Calculated properties

monoclinic Ga2O3, Ga-site Li next to Ga-site Be (LiGa–BeGa), charge -2, spin 1/2, on the Ga site with 4 O at a mean 1.84 Å and the Ga site with 6 O at a mean 2.00 Å, about C1 symmetry, nucleus: O with 1 Be at 1.69 Å, 1 Ga at 1.88 Å and 1 Li at 2.26 Å, with the most spin by HSE06 => principal component of A(¹⁷O) with the smallest absolute value 75.9 MHz, ¹⁷O principal hyperfine coupling constant (middle by magnitude) 78.8 MHz, ¹⁷O principal hyperfine coupling constant (largest in magnitude) -318 MHz, core contribution to the ¹⁷O Fermi contact term 112 MHz
a-InGaZnO (In:Ga:Zn = 2:1:1), O atom (neighbours Ga at 1.84 Å (which has 4 O), Ga at 1.92 Å (5 O), In at 2.09 Å (3 O); 3.46 Å from the defect) at an O vacancy holding one H (charge 0; as H on metal; the missing O was bonded to 2 In and 1 Ga; nearest metals In at 1.7 Å, Ga at 2.0 Å, In at 2.2 Å, Zn at 3.8 Å and In at 3.9 Å) by r²SCAN (remark: a learned potential made the glass; it may ionize in a larger cell; this form is never the stable one in HSE06) => s-orbital spin population in the atom's PAW sphere 0.004 electrons, np↑ − np↓ within the atomic PAW sphere 0.047 electrons
a-InGaZnO (In:Ga:Zn = 2:1:3), Ga atom (bonded to 5 O; 3.07 Å from the defect) at an O vacancy (charge +2; the missing O was bonded to 3 In and 1 Ga; nearest metals In at 2.2 Å, In at 2.3 Å, In at 2.5 Å, Ga at 2.6 Å and Ga at 3.1 Å) by r²SCAN (remark: not checked against measurements; a learned potential made the glass; without the cell's charged background, about 0.2 eV higher per unit of positive charge; with the core hole its sign may differ) => initial-state Ga 1s binding energy relative to the average for gallium in the defect-free film -0.28 eV, ΔEB(Ga 1s, initial state) with respect to the same site in the defect-free cell -0.06 eV
Ru atom inserted into amorphous TeO2, charge state +3, EF at midgap, averaged over the lowest-energy site of each cell by r²SCAN (remark: not checked against measurements; a learned potential made the glass) => solution energy referenced to bulk Ru 1.56 eV, incorporation energy relative to an isolated Ru atom -4.71 eV
reaction ZrI4* + Al* → ZrI3* + AlI* on Al-terminated D023-ZrAl3(110) by optB88-vdW//rev-vdW-DF2 (remark: the same calculation in rev-vdW-DF2 missed its lab check; the saddle is only one stage's, and another may be higher; DFT didn't follow the whole path) => barrier height from the separately adsorbed reactants 0.63 eV
gaseous BMe2(OCH2CF3), name: dimethyl(2,2,2-trifluoroethoxy)borane by binary-encounter-Bethe (BEB) theory on G0W0 levels//ωB97X-D3(BJ) (remark: not checked against measurements) => Maxwellian electron-impact ionization rate coefficient at Te = 2 eV 1.3e-16 m³/s, Maxwellian electron-impact ionization rate coefficient at Te = 3 eV 1.5e-15 m³/s, Maxwellian electron-impact ionization rate coefficient at Te = 5 eV 1.4e-14 m³/s, Maxwellian electron-impact ionization rate coefficient at Te = 10 eV 8.9e-14 m³/s
interstitial O near the Al2SiO5/GaN(0001) interface, 0.0 Å into the amorphous Al2SiO5 from interface 2, the N face, (000-1), of GaN against Al2SiO5, bonded to 1 Al + 3 Ga at charge +2, bonded to 1 Ga + 2 Si at charge -2 by HISS (remark: one site in one model; a metastable level in HSE06; includes a wider rearrangement of the stack; the defect moves or rebonds away from this site; its depth differs with its charge; the same calculation in HSE06 missed its lab check) => (+2/+1) charge transition level above the VBM of GaN 2.95 eV
ZnO, O-site Te (TeO), charge +1, spin 1/2, about C1 symmetry, nucleus: O with 4 Zn at 1.95 to 2.01 Å, 3.18 Å from the atom with the most spin by r2SCAN on HSE06 geometries (remark: in a test radical the isotropic part was over 25% off the all-electron value) => ¹⁷O hyperfine coupling (Axx + Ayy + Azz)/3 -28.6 MHz, anisotropic ¹⁷O hyperfine coupling constant b (A∥ = a + 2b) -14.9 MHz
C-type Y2O3, yttrium–oxygen divacancy (VY–VO), charge -2, spin 1/2, on the Y site with 6 O at a mean 2.28 Å, about C1 symmetry, nucleus: Y with 5 O at 2.20 to 2.35 Å, with the most spin by DD-PBE0 on HSE06 geometries => spin-up minus spin-down electron count in the atom's Voronoi cell 0.282 electrons
calcium- and silicon-codoped wurtzite GaN, with 8.33% and 8.33% of cation sites occupied, respectively, uniform switching path through layered-hexagonal, (0001) film, ε_biax = +2%, one quasirandom Ga40Ca4Si4N48 cell by LDA (remark: not checked against measurements) => polarization switching barrier 432.1 meV per formula unit, energy of the switched state referenced to the as-built state, dopants staying on the same sites 1.5 meV per formula unit, c-axis spontaneous polarization, half the polarization change on switching 126.9 μC cm⁻²
GaAs, As-site O next to antisite Ga on the As sublattice (OAs–GaAs), charge 0, spin 1/2, about C1 symmetry, nucleus: Ga with 1 Ga at 2.37 Å and 3 As at 2.46 to 2.48 Å, 2.37 Å from the atom with the most spin by r2SCAN on HSE06 geometries => spin-up minus spin-down electron count in the atom's Voronoi cell 0.002 electrons
gas-phase ligand-exchange reaction SiHF3 + BH3 → SiH2F2 + BH2F by ωB97M-V//ωB97X-D3(BJ) (remark: not checked against measurements) => singlet TS enthalpy relative to isolated reactants (T = 298 K) 55.5 kJ mol⁻¹
a free-standing (111) film of 5 cation layers cut from non-polar orthorhombic (Pbcn) HfO2, indexed on a 4.9 × 5.7 × 5.2 Å cell, with 2 H2O taken up on each face per 48 Å² cell by r2SCAN on r2SCAN+rVV10 geometries (remark: the same calculation in r2SCAN+rVV10 missed its lab check; it may have no barrier to the lower form; only metastable) => surface energy per unit area (mean of both faces, relative to the crystal and free H2O at 0 K) 0.2 J/m^2
6-layer stack of BN in Ab Bc Ca Bc Ca Bc stacking, stacking order: bottom → top, anions: uppercase by HSE06 on r2SCAN+rVV10 geometries (remark: not checked against measurements) => calculated electronic band gap 5.5 eV
Si-for-S substitution in a freestanding monolayer of GaS by r2SCAN+rVV10 (remark: not checked against measurements) => formation energy when neutral (from diamond-structure Si and α-S) 3.59 eV
a-InGaZnO (In:Ga:Zn = 5:1:3), In atom (bonded to 6 O at 2.12 to 2.36 Å), sample 5, generated by quenching, no defect introduced by HSE06 on r2SCAN geometries (remark: such values missed their lab check, which had only other elements; a learned potential made the glass) => quadrupole coupling constant C_Q of ¹¹⁵In 120 MHz